Simulation summary

crystal & symmetry & system & functional & outer atoms move out from slab middle (Ge) [Å] \\
\hline
(010)-oriented HfGe2 surface & No. 63 & outermost layer Ge, subsurface Hf & DFT (r2SCAN) & -0.09 \\